| formula | symmetry | system | functional | remark | result |
|---|---|---|---|---|---|
| HfSc3N4 | No. 65 | uniaxial strain ∥ [001]: -3%, transverse dimensions constant | PBEsol | - | near-Fermi-level density of states (DOS, window half-width ≈ 0.2 eV) 0.135 states/eV per atom; elastic strain energy 16.34 meV/atom; stress along the uniaxial loading direction (positive for tension) -15.56 GPa |
| Cr3Ge5Se2Te6 | No. 8 | - | HSE06 | - | net magnetic moment μ 0.76 μB/atom |
| Cr4Zn2CO | P-3m1 | - | HSE06 | not the ground state; doubtful | near-Fermi-level density of states (DOS, window half-width ≈ 0.2 eV) 0.418 states/eV per atom |
| Zn2SnHgTe4 | No. 12 | - | BLYP | - | near-Fermi-level density of states (DOS, window half-width ≈ 0.2 eV) 0.210 states/eV per atom |
| GaRuLa3 | No. 69 | +4.5% shear, axes [001] and [100] | vdW-DF | - | near-Fermi-level density of states (DOS, window half-width ≈ 0.2 eV) 0.769 states/eV per atom |
| Bi4Au4Ca | No. 87 | - | PET-OMat-S (machine-learned potential) | - | ΔHf -0.24 eV/atom |
| MoV2Se6 | No. 2 | C2/m atomic arrangement | PBEsol+DMFT | - | largest paramagnetic-state d-shell local moment at long times 0.196 Bohr magnetons; highest instantaneous on-site magnetic moment of the d electrons 1.826 Bohr magnetons; QP mass enhancement 1.200 |
| FeNaAs2O6 | No. 146 | - | v2-sregTM | not the ground state | net magnetic moment μ 0.50 μB/atom |